Compound & Space group & Case & Theory & Remark & Result & expt. \\
\hline
Co$_{8}$Nb$_{3}$ & C2/m, no. 12 & - & SevenNet-0 (machine-learned potential) & - & lowest ω$_{opt}$(Γ) (< 0 if imaginary) 69.96 1/cm & - \\
InGaS3 & R3c & - & PBE & - & volume 20.8 A^3/atom & - \\
Al$_{12}$MoWTa$_{2}$ & Pmmm, no. 47 & - & PBEsol & - & formation energy per atom -0.25 eV/atom & - \\
AlIn$_{2}$ScN$_{4}$ & - & (010)-oriented slab, about 8 Å thick (on the ordered crystal's own axes), with P for the outermost N & PBE & - & computed band gap 1.22 eV & - \\
Zr2As3P & Pm & Hf substituting for Zr (site 4 of 4), 25% Hf & LDA & - & density of states within about 0.4 eV of the Fermi energy 0.187 states/eV per atom & - \\
BaTiO$_{3}$ (barium titanate) & Pm, no. 6 & neutral oxygen vacancy (next to 2 Ti), 30-atom cell, from the pure elements & MACE-MPA-0 (machine-learned potential) & - & formation energy 5.04 eV & - \\
Fe2CoMn & P4/mmm & (110) surface, 3.9 Å film & PBEsol & - & net magnetization 2.54 μB/atom & - \\
wurtzite cadmium oxide (11$\bar{2}$0) surface & - & 5.5 Å film & CHGNet 0.3.0 (machine-learned potential) & - & E$_{surf}$ 0.58 J m⁻² & CdO (Fm-3m): mean surface energy = 0.5 J/m² (rough surface enthalpy from heat of dissolution of powder, heat of solution calorimetry) \\
NaYS$_{2}$ (sodium yttrium sulfide) & R$\bar{3}$m, no. 166 & (11$\bar{2}$0) facet, 4.0 Å film & PET-OMat-S (machine-learned potential) & - & E$_{surf}$ 0.62 J m⁻² & - \\
Cr$_{2}$Br$_{3}$Cl$_{3}$ & - & two-dimensional crystal & PBEsol & doubtful & ionization potential (IP) 6.18 eV & - \\
MoW$_{2}$Si$_{6}$ (110) surface & C2/m, no. 12 & 8.5 Å film & revPBE & - & density of states within about 0.2 eV of the Fermi energy 0.377 states/eV per atom & - \\
MoWS$_{2}$Se$_{2}$ & P3m1, no. 156 & neutral molybdenum vacancy, 24-atom cell & PBE+D3(BJ) & doubtful: the moment doesn't fit the electron count, so bands are partly filled on this k-mesh & M$_{tot}$ per cell 1.144 μ_B; largest single-site spin moment (m$_{max}$) 0.161 μ_B & - \\
SnCdCl$_{6}$ & - & two-dimensional crystal & HSE06 & - & ionization potential (IP) 8.99 eV & - \\
BiNaTe$_{2}$ (11$\bar{2}$0) surface & R3m, no. 160 & 7.9 Å film & PBE0@PBE & - & ionization potential (IP) 5.71 eV & - \\
Zn2SnSiN4 & Pc & - & PBE & - & volume 12.2 A^3/atom & - \\
InAl$_{5}$As$_{6}$ (010) surface & Cm, no. 8 & 6.1 Å film & r2SCAN & - & E$_{vac}$ − E$_{CBM}$ 5.02 eV & - \\
GeSb$_{2}$Se$_{2}$Te$_{2}$ & R3m, no. 160 & two-dimensional crystal, 1 layer & HSE06 & doubtful & E$_{vac}$ − E$_{CBM}$ 4.64 eV & - \\
TiZrSi$_{2}$ & P2$_{1}$/m, no. 11 & - & PET-OMAD-S (machine-learned potential) & - & volume 16.0 A^3/atom & - \\
PbSiC$_{2}$ & P3m1, no. 156 & neutral silicon vacancy (site 2 of 3), 36-atom cell & PBEsol & doubtful: the moment doesn't fit the electron count, so bands are partly filled on this k-mesh & computed highest occupied to lowest unoccupied eigenvalue gap 0.000 eV & - \\
FeKSe$_{2}$ & C2/c, no. 15 & - & PBE & - & computed largest gap near E$_{F}$ 0.512 eV; computed highest occupied to lowest unoccupied eigenvalue gap 0.512 eV & - \\
W2Mo2S7Te & P3m1 & neutral Mo-on-W antisite (next to 6 S), 36-atom cell, from the pure elements & PET-OMat-S+D3(BJ) (machine-learned potential) & - & formation energy -0.17 eV & - \\
SnTiBa$_{2}$O$_{6}$ & Fm$\bar{3}$m, no. 225 & bismuth at the tin position, 1 in 4 & r2SCAN & - & cell length a 8.193 Å; average bond length at the dopant site (6 nearest neighbors) 2.179 Å; relative change in volume per atom 2.296 % & - \\
InZr$_{2}$C MAX phase & P6$_{3}$/mmc, no. 194 & neutral indium vacancy, 32-atom cell, from the pure elements & PBEsol & - & formation energy 2.75 eV & - \\
CdSnO3 & R32 & - & SevenNet-0 (machine-learned potential) & - & volume 13.5 A^3/atom & - \\
Mg6ZnO7 & R-3m & N substituting for O (site 2 of 4), 4.76% N & optB88-vdW & - & M$_{tot}$ per cell 1 μ_B; largest single-site spin moment (m$_{max}$) 0.691 μ_B & - \\
VTiSi$_{4}$ (010) surface & Amm2, no. 38 & 6.9 Å film & PW91 & - & computed band gap 0.00 eV & - \\
CuPtCo$_{2}$ & Pmmm, no. 47 & - & EAM (force field) & - & volume 11.9 A^3/atom & - \\
AlGa$_{6}$As$_{7}$ & Cm, no. 8 & neutral aluminum-on-gallium antisite defect (site 1 of 6), 42-atom cell, from the pure elements & PBEsol & - & formation energy -0.21 eV & - \\
SnTiHf$_{2}$Pb$_{4}$O$_{12}$ & I4mm, no. 107 & - & LAK & - & conduction-band effective mass 0.34 mₑ & - \\
TiSiC$_{2}$ & R3m, no. 160 & - & PBE & without LO-TO splitting & highest phonon wavenumber at q = 0 (without LO–TO splitting) 739 1/cm & - \\
LaYNb2O8 & C2 & neutral La-on-Nb antisite (site 2 of 2), 24-atom cell & revPBE & - & M$_{tot}$ per cell 2 μ_B; largest single-site spin moment (m$_{max}$) 0.450 μ_B & - \\
NiAs-type VP & P63/mmc & (10-10) surface, 8.1 Å film & PBE & - & work function Φ 4.76 eV & - \\